Simulation summary

r2SCAN+U run on CeLaF6 (space group Amm2, orthorhombic) finished: electron effective mass along the b axis = 26 mₑ
r2SCAN run on lanthanum calcium oxoborate (space group Cm, monoclinic) finished: effective mass of electrons along the crystallographic c axis = 0.60 mₑ, electron effective mass along the b axis = 0.99 mₑ, electron effective mass m* parallel to the reciprocal axis a* = 3.4 mₑ
r2SCAN+rVV10 run on Cs2CN2 (space group Immm, orthorhombic) finished: me*[100] = 0.48 mₑ, electron effective mass along the b axis = 0.66 mₑ, effective mass of electrons along the crystallographic c axis = 0.69 mₑ
r2SCAN run on Ba2O2H2ICl (space group P3m1, trigonal) finished: electron effective mass in the ab plane = 0.51 mₑ, effective mass of electrons along the crystallographic c axis = 0.41 mₑ
r2SCAN run on CuY3SiSe7 (space group P6_3, hexagonal) finished: electron effective mass in the ab plane = 0.79 mₑ, effective mass of electrons along the crystallographic c axis = 0.80 mₑ
r2SCAN run on IrHg2K2O6 (space group C2/m, monoclinic) finished: me* (⊥ ab) = 7.8 mₑ, electron effective mass along the b axis = 14 mₑ, me*[100] = 33 mₑ
r2SCAN+rVV10 run on Zn3Cs2S4 (space group Ibam, orthorhombic) finished: me*[100] = 0.37 mₑ, electron effective mass along the b axis = 0.37 mₑ, effective mass of electrons along the crystallographic c axis = 0.38 mₑ
r2SCAN+rVV10 run on C15H10Cl2N2O2 (space group P-1, triclinic) finished: electron effective mass me* at 16° to [1−10] = 1.6 mₑ, electron effective mass me* at 10° to [110] = 11 mₑ
r2SCAN run on NaBa4CuO10C2 (space group I-42m, tetragonal) finished: electron effective mass in the ab plane = 0.94 mₑ
r2SCAN run on WNa2Te4O12 (space group C2/c, monoclinic) finished: electron effective mass along the b axis = 2.1 mₑ, electron m* at 11° relative to the a–b plane normal = 2.6 mₑ, effective mass mn* for electrons 11° away from the a axis = 6.3 mₑ
r2SCAN run on Ag2HgTcF8 (space group P2/m) finished: electron effective mass me* at 3° to [101] = 0.46 mₑ, electron effective mass along [10−1] = 0.88 mₑ, electron effective mass along the b axis = 0.93 mₑ
r2SCAN run on LiNd6O13B3F2 (space group C2/c, monoclinic) finished: electron effective mass along the b axis = 1.1 mₑ, me*[100] = 1.4 mₑ, me* (⊥ ab) = 8.4 mₑ